## magnesium cadmium telluride (MgCdTe2) (P-4m2), -2.4% uniaxial strain along [001]
PBEsol results
theoretical Eg^dir: 1.469 eV

## ZrGe5N8 (R-3m)
rev-vdW-DF2 results
mh* (harmonic average over directions): 0.253 m0

## aluminum gallium nitride (AlGaN2) (P3m1)
revPBE results
volume: 11.4 Å³/atom

## hafnium zirconium nitride (Hf3ZrN4) (Cmmm)
PBE results
volume: 11.8 Å³/atom